First-principles data

compound & case & functional & remark & O 1s XPS binding energy shift (initial-state approximation) referenced to the mean of all O sites in the defect-free film [eV] & O 1s binding energy shift in the initial-state approximation, relative to the same atom without the defect [eV] \\
\hline
amorphous Ga-Zn mixed oxide with a molar Ga-to-Zn ratio of 1:1 & O atom (bonded to 2 Ga and 2 Zn; 3.09 Å from the defect) at an O vacancy (charge +2; the missing O was bonded to 2 Ga and 1 Zn; nearest metals Ga at 1.9 Å, Zn at 2.0 Å, Ga at 2.7 Å, Ga at 3.3 Å and Zn at 3.4 Å) & r2SCAN & not checked against measurements; a learned potential made the glass; without the cell's charged background, about 0.2 eV higher per unit of positive charge; with the core hole its sign may differ & 0.12 & 0.13 \\
amorphous oxide with a metal composition of In:Ga:Zn = 3:2:1 & O atom (bonded to 1 In and 2 Ga; 2.98 Å from the defect) at an O vacancy (charge +2; the missing O was bonded to 1 In, 1 Ga and 1 Zn; nearest metals Ga at 2.1 Å, Zn at 2.1 Å, In at 2.2 Å, Ga at 3.1 Å and Ga at 3.3 Å) & r2SCAN & not checked against measurements; a learned potential made the glass; without the cell's charged background, about 0.2 eV higher per unit of positive charge; with the core hole its sign may differ & 0.41 & 0.11 \\
amorphous In-Ga-Zn oxide (In:Ga:Zn = 2:3:1) & O atom (bonded to 1 In, 2 Ga and 1 Zn; 2.55 Å from the defect) at an O vacancy (charge 0; the missing O was bonded to 1 In and 2 Ga; nearest metals Ga at 1.5 Å, In at 1.9 Å, Ga at 2.4 Å, Ga at 3.3 Å and Ga at 3.7 Å) & r2SCAN & not checked against measurements; a learned potential made the glass; with the core hole its sign may differ & 0.71 & 0.08 \\
a-In2O3 & O atom (bonded to 4 In; 2.83 Å from the defect) at an O vacancy holding two H (charge +2; as one H on metal and a hydroxyl; the missing O was bonded to 4 In; nearest metals In at 2.0 Å, In at 2.3 Å, In at 2.4 Å, In at 2.9 Å and In at 4.0 Å) & r2SCAN & not checked against measurements; a learned potential made the glass; without the cell's charged background, about 0.2 eV higher per unit of positive charge; with the core hole its sign may differ & -0.11 & 0.14 \\
amorphous In-Zn mixed oxide with a molar In-to-Zn ratio of 1:5 & O atom (bonded to 1 In and 3 Zn; 3.98 Å from the defect) at interstitial H (charge -1; as H on metal; nearest metals Zn at 1.6 Å, Zn at 1.8 Å, Zn at 2.2 Å, Zn at 3.3 Å and Zn at 3.3 Å) & r2SCAN & not checked against measurements; a learned potential made the glass; usually not the lowest form at this charge; includes a lasting rearrangement of the glass; without the cell's charged background, about 0.2 eV higher per unit of positive charge; with the core hole its sign may differ & -0.38 & -0.13 \\
amorphous Ga-Zn mixed oxide with a molar Ga-to-Zn ratio of 2:1 & O atom (bonded to 3 Ga; 3.97 Å from the defect) at an O vacancy with one H 3.5 Å away (charge -1; as H on metal; the missing O was bonded to 2 Ga and 1 Zn; the metals nearest to the vacant site are Ga at 1.3 Å, Ga at 1.8 Å, Zn at 2.1 Å, Ga at 3.2 Å and Ga at 3.5 Å) & r2SCAN & not checked against measurements; a learned potential made the glass; metals trap two of the electrons; without the cell's charged background, about 0.2 eV higher per unit of positive charge; with the core hole its sign may differ & 0.36 & -0.03 \\
amorphous In-Zn mixed oxide with a molar In-to-Zn ratio of 1:2 & O atom (of a hydroxyl; neighbours Zn at 2.11 Å (which has 5 O), Zn at 2.13 Å (4 O), In at 2.32 Å (5 O); H at 0.989 Å; 0.99 Å from the defect) at interstitial H (charge +1; as a hydroxyl; nearest metals Zn at 2.4 Å, Zn at 2.5 Å, Zn at 2.6 Å, In at 2.7 Å and Zn at 3.0 Å) & r2SCAN & not checked against measurements; a learned potential made the glass; without the cell's charged background, about 0.2 eV higher per unit of positive charge; with the core hole its sign may differ & 0.72 & 0.85 \\
amorphous Ga-Zn mixed oxide with a molar Ga-to-Zn ratio of 1:2 & O atom (bonded to 1 Ga and 2 Zn; 3.42 Å from the defect) at interstitial H (charge -1; as a hydroxyl; nearest metals Zn at 2.4 Å, Ga at 2.6 Å, Zn at 2.6 Å, Ga at 2.6 Å and Zn at 3.0 Å) & r2SCAN & not checked against measurements; a learned potential made the glass; metals trap two of the electrons, and in HSE06 such forms are almost never as stable as charge +1; without the cell's charged background, about 0.2 eV higher per unit of positive charge; with the core hole its sign may differ & -0.15 & -0.12 \\
amorphous In-Zn oxide (In:Zn = 2:1) & O atom (bonded to 4 In; 3.57 Å from the defect) at interstitial H (charge -1; as a hydroxyl; nearest metals Zn at 2.2 Å, In at 2.3 Å, In at 2.4 Å, In at 2.6 Å and Zn at 2.7 Å) & r2SCAN & not checked against measurements; a learned potential made the glass; it may ionize in a larger cell; metals trap two of the electrons, and in HSE06 such forms are almost never as stable as charge +1; includes a lasting rearrangement of the glass; without the cell's charged background, about 0.2 eV higher per unit of positive charge; with the core hole its sign may differ & 0.27 & 0.11 \\
amorphous InGaZnO4 of low density (5.53 g/cm³) & O atom (bonded to 1 Ga and 2 Zn; 2.67 Å from the defect) at an O vacancy with one H 2.7 Å away (charge -1; as H on metal; the missing O was bonded to 1 Ga and 2 Zn; the metals nearest to the vacant site are Ga at 1.4 Å, Zn at 1.8 Å, Ga at 2.9 Å, Zn at 3.4 Å and Ga at 3.7 Å) & r2SCAN & not checked against measurements; a learned potential made the glass; metals trap two of the electrons, and in HSE06 such forms are almost never as stable as charge +1; without the cell's charged background, about 0.2 eV higher per unit of positive charge; with the core hole its sign may differ & -0.46 & -0.45 \\
amorphous oxide with a metal composition of In:Ga:Zn = 2:1:3 & O atom (neighbours Zn at 1.99 Å (which has 4 O), Zn at 2.04 Å (4 O), Zn at 2.06 Å (4 O), In at 2.21 Å (5 O); 3.72 Å from the defect) at interstitial H (charge -1; as H on metal; nearest metals Zn at 1.7 Å, Zn at 1.7 Å, Zn at 2.5 Å, Zn at 2.7 Å and In at 3.0 Å) & r2SCAN & not checked against measurements; a learned potential made the glass; usually not the lowest form at this charge; includes a lasting rearrangement of the glass; without the cell's charged background, about 0.2 eV higher per unit of positive charge; with the core hole its sign may differ & 0.66 & 0.51 \\
amorphous In-Zn oxide (In:Zn = 5:1) & O atom (bonded to 3 In and 1 Zn; 3.32 Å from the defect) at an O vacancy (charge 0; the missing O was bonded to 4 In; nearest metals In at 1.9 Å, In at 1.9 Å, In at 2.3 Å, In at 2.4 Å and In at 3.8 Å) & r2SCAN & not checked against measurements; a learned potential made the glass; it may ionize in a larger cell; with the core hole its sign may differ & 0.04 & 0.13 \\